{"formula": "hydroxylated α-Al2O3(0001) surface with 15.3 bridging OH groups per nm²", "case": "surface Al atom (bonded to 5 O; 1.4 Å below the adsorbate-free surface's top heavy atom) beside the adsorbed product of the step O-H* + MoF6 → O-MoF5* + HF, adsorbed at a surface density of 0.73 × 10¹⁴ per cm²", "xc": "r2SCAN+rVV10", "remark": "the product may have lower forms", "shortest bond length Al-O [Å]": 1.79, "longest bond length Al-O [Å]": 1.92}